{"compound": "HfNbCu", "space_group": "P4/nmm", "method": "r²SCAN", "K0 [GPa]": 145}
{"compound": "ZrPd3", "space_group": "P63/mmc, #194", "method": "r²SCAN", "K0 [GPa]": 185}
{"compound": "BiInO2", "space_group": "R-3m", "method": "r²SCAN", "K0 [GPa]": 125}
{"compound": "MnV3S6", "space_group": "P6322", "method": "r²SCAN", "K0 [GPa]": 60}